Simulation summary

When orthorhombic NbNi<sub>2</sub>Pd (Pmmn) is calculated with r²SCAN, the interband ε2 (0.5 eV) is 38, the interband ε2 (0.75 eV) is 34, the interband ε2 (1 eV) is 34, the interband ε2 (1.25 eV) is 34, the interband ε2 (1.5 eV) is 36 and the interband ε2 (2 eV) is 33.

We ran r²SCAN on hexagonal BaRh<sub>6</sub>Ge<sub>4</sub> (P-6m2) and found that its interband ε2 (3 eV) is 14 and its interband ε2 (5 eV) is 7.9.

We ran r²SCAN on AuHfN (Pmmn) and found that its interband ε2 (0.5 eV) is 35, its interband ε2 (0.75 eV) is 24, its interband ε2 (1 eV) is 20, its interband ε2 (1.25 eV) is 15, its interband ε2 (1.5 eV) is 15 and its interband ε2 (2 eV) is 5.1.

We ran r2SCAN+rVV10 on AgTe2 (P63/mmc) and found that its interband ε2 (0.5 eV) is 29, its interband ε2 (0.75 eV) is 16, its interband ε2 (1 eV) is 10, its interband ε2 (1.25 eV) is 7.4, its interband ε2 (1.5 eV) is 11 and its interband ε2 (2 eV) is 14.

We ran r²SCAN on tetragonal CaCo<sub>2</sub>SiP (I4mm) and found that its interband ε2 (0.5 eV) is 51, its interband ε2 (0.75 eV) is 25, its interband ε2 (1 eV) is 19, its interband ε2 (1.25 eV) is 18, its interband ε2 (1.5 eV) is 19 and its interband ε2 (2 eV) is 12.

When tetragonal YTaPt<sub>6</sub> (P4/mmm) is calculated with r²SCAN, the interband ε2 (3 eV) is 27 and the interband ε2 (5 eV) is 9.7.

We ran r²SCAN on trigonal CaScGa<sub>2</sub>Al<sub>2</sub> (P-3m1) and found that its interband ε2 (0.5 eV) is 70, its interband ε2 (0.75 eV) is 42, its interband ε2 (1 eV) is 36, its interband ε2 (1.25 eV) is 23, its interband ε2 (1.5 eV) is 18 and its interband ε2 (2 eV) is 19.

We ran r²SCAN on orthorhombic Zr<sub>3</sub>Se (Pnma) and found that its interband ε2 (3 eV) is 16 and its interband ε2 (5 eV) is 7.5.

When hexagonal Zr<sub>3</sub>PtAl<sub>3</sub>Ge<sub>2</sub> (P-62m) is calculated with r²SCAN, the interband ε2 (3 eV) is 20 and the interband ε2 (5 eV) is 11.

When tetragonal TiW<sub>2</sub>B<sub>2</sub> (P4/mbm) is calculated with r²SCAN, the interband ε2 (0.5 eV) is 51, the interband ε2 (0.75 eV) is 52, the interband ε2 (1 eV) is 45, the interband ε2 (1.25 eV) is 38, the interband ε2 (1.5 eV) is 31 and the interband ε2 (2 eV) is 28.

When cubic Sr<sub>4</sub>Ti<sub>3</sub>TaO<sub>12</sub> (Im-3m) is calculated with r2SCAN+U, the interband ε2 (3 eV) is 0.01 and the interband ε2 (5 eV) is 4.2.

When orthorhombic MgPtZn<sub>2</sub> (Pmmn) is calculated with r²SCAN, the interband ε2 (3 eV) is 12 and the interband ε2 (5 eV) is 5.6.

When monoclinic Mg<sub>3</sub>In<sub>4</sub>Sn (C2/m) is calculated with r²SCAN, the interband ε2 (3 eV) is 6.3 and the interband ε2 (5 eV) is 1.3.

We ran r²SCAN on TiPd9Sn2 (P4/mmm) and found that its interband ε2 (0.5 eV) is 37, its interband ε2 (0.75 eV) is 50, its interband ε2 (1 eV) is 44, its interband ε2 (1.25 eV) is 52, its interband ε2 (1.5 eV) is 50 and its interband ε2 (2 eV) is 38.

We ran r²SCAN on orthorhombic Sr<sub>2</sub>MgIr<sub>2</sub> (Immm) and found that its interband ε2 (3 eV) is 9.5 and its interband ε2 (5 eV) is 4.9.

When tetragonal Li<sub>2</sub>Mg<sub>2</sub>IrAuIn<sub>2</sub> (P-4m2) is calculated with r²SCAN, the interband ε2 (3 eV) is 7.1 and the interband ε2 (5 eV) is 5.8.

We ran r²SCAN on YPt7P2 (I4/mmm) and found that its interband ε2 (0.5 eV) is 31, its interband ε2 (0.75 eV) is 20, its interband ε2 (1 eV) is 25, its interband ε2 (1.25 eV) is 25, its interband ε2 (1.5 eV) is 27 and its interband ε2 (2 eV) is 24.

When Fr3AuPo (P63/m) is calculated with r2SCAN+rVV10, the interband ε2 (0.5 eV) is 9.8, the interband ε2 (0.75 eV) is 0.25, the interband ε2 (1 eV) is 0.26, the interband ε2 (1.25 eV) is 0.89, the interband ε2 (1.5 eV) is 0.54 and the interband ε2 (2 eV) is 0.68.

When monoclinic In<sub>3</sub>BiTe (P2<sub>1</sub>/m) is calculated with r2SCAN+rVV10, the interband ε2 (3 eV) is 18 and the interband ε2 (5 eV) is 5.2.

We ran r2SCAN+rVV10 on orthorhombic Ba<sub>2</sub>AlSb<sub>2</sub> (Ibam) and found that its interband ε2 (3 eV) is 11 and its interband ε2 (5 eV) is 7.5.

When tetragonal Ca<sub>2</sub>Pt<sub>4</sub>CuGe<sub>3</sub> (P-4m2) is calculated with r²SCAN, the interband ε2 (3 eV) is 8.2 and the interband ε2 (5 eV) is 6.5.

When orthorhombic Nb<sub>6</sub>WIr (Amm2) is calculated with r²SCAN, the interband ε2 (3 eV) is 18 and the interband ε2 (5 eV) is 18.

We ran r²SCAN on Y2IrIn8 (P4/mmm) and found that its interband ε2 (0.5 eV) is 46, its interband ε2 (0.75 eV) is 37, its interband ε2 (1 eV) is 37, its interband ε2 (1.25 eV) is 38, its interband ε2 (1.5 eV) is 33 and its interband ε2 (2 eV) is 26.

We ran r²SCAN on Ca8CuIn2 (C2/m) and found that its interband ε2 (3 eV) is 5.0 and its interband ε2 (5 eV) is 3.4.

When tetragonal Cu<sub>5</sub>AuZn<sub>4</sub> (P4/mmm) is calculated with r²SCAN, the interband ε2 (3 eV) is 8.4 and the interband ε2 (5 eV) is 5.5.

When orthorhombic moly disilicide (Pnma) is calculated with r²SCAN, the interband ε2 (0.5 eV) is 8.1, the interband ε2 (0.75 eV) is 4.7, the interband ε2 (1 eV) is 5.0, the interband ε2 (1.25 eV) is 6.3, the interband ε2 (1.5 eV) is 6.9 and the interband ε2 (2 eV) is 7.8.

We ran r2SCAN+rVV10 on monoclinic Y<sub>6</sub>SnGe<sub>2</sub>Se<sub>3</sub> (C2/m) and found that its interband ε2 (0.5 eV) is 19, its interband ε2 (0.75 eV) is 13, its interband ε2 (1 eV) is 13, its interband ε2 (1.25 eV) is 14, its interband ε2 (1.5 eV) is 12 and its interband ε2 (2 eV) is 9.4.

When La3Zn2Sn (P-3m1) is calculated with r²SCAN, the interband ε2 (3 eV) is 12 and the interband ε2 (5 eV) is 7.5.

We ran r²SCAN on trigonal Zr<sub>2</sub>Ni<sub>4</sub>AlSb (P-3m1) and found that its interband ε2 (0.5 eV) is 29, its interband ε2 (0.75 eV) is 23, its interband ε2 (1 eV) is 26, its interband ε2 (1.25 eV) is 18, its interband ε2 (1.5 eV) is 12 and its interband ε2 (2 eV) is 17.

When tetragonal HfTiZnAl (P4mm) is calculated with r²SCAN, the interband ε2 (3 eV) is 13 and the interband ε2 (5 eV) is 8.5.

We ran r2SCAN+rVV10 on monoclinic Ca<sub>2</sub>ScZrBi<sub>4</sub> (P2/m) and found that its interband ε2 (3 eV) is 10 and its interband ε2 (5 eV) is 8.4.

When TiNbSnN (P-6m2) is calculated with r²SCAN, the interband ε2 (0.5 eV) is 60, the interband ε2 (0.75 eV) is 51, the interband ε2 (1 eV) is 32, the interband ε2 (1.25 eV) is 32, the interband ε2 (1.5 eV) is 24 and the interband ε2 (2 eV) is 15.